Formula	System	Method	Remark	Log10 of an upper bound on the rate constant in cm³ molecule⁻¹ s⁻¹ (100 °C, high-pressure limit)	Log10 of an upper bound on the rate constant in cm³ molecule⁻¹ s⁻¹ (200 °C, high-pressure limit)	Log10 of an upper bound on the rate constant in cm³ molecule⁻¹ s⁻¹ (300 °C, high-pressure limit)	Log10 of an upper bound on the rate constant in cm³ molecule⁻¹ s⁻¹ (400 °C, high-pressure limit)
the gas-phase protolysis Cu(hfac)(vtms) + N2H4 → Cu(NH2NH)(vtms) + Hhfac	Hhfac: hexafluoroacetylacetone (enol), hfac: hexafluoroacetylacetonate, vtms: vinyltrimethylsilane, SiC5H12	collision-limit rate theory on PW6B95-D3(BJ)//ωB97X-D3(BJ)	the same calculation in ωB97M-V missed its lab check on rates; no saddle was found, and the real rate may be far lower	-30.6	-25.7	-22.6	-20.3